First-principles data

Crystal  Space group  Case  experimental value  Method  Remark  Result
HfZrSn4S12  -  sheet  -  PBE  -  hole effective mass (harmonic mean over directions) 0.390 m₀
BaH2GeO4  #122  -  -  mBJ  doubtful  hole effective mass (harmonic mean over directions) 6.851 m₀
SrAl2ZrO6  #121  -  -  LDA  -  hole effective mass (harmonic mean over directions) 0.969 m₀
Li4TiCO6  C2  -  -  r2SCAN  -  hole effective mass (harmonic mean over directions) 2.032 m₀
Hf2Zr3S7Se3  P3m1  -  -  rev-vdW-DF2  -  hole effective mass (harmonic mean over directions) 0.309 m₀
AlB3N4  P-6m2  at 6 GPa  -  r2SCAN+D3(BJ)  -  hole effective mass (harmonic mean over directions) 1.272 m₀
TaVMoO8  #8  -1.5% biaxial strain in the (100) plane  -  r2SCAN  -  hole effective mass (harmonic mean over directions) 2.163 m₀; energy relative to the unstrained structure 5.398 meV atom⁻¹; half-trace of the in-plane stress tensor (compression negative) -4.106 GPa
GaP  R-3m  -  GaP (F-43m): hole mass = 0.6 m_e (weighted average)  LDA  -  hole effective mass (harmonic mean over directions) 0.191 m₀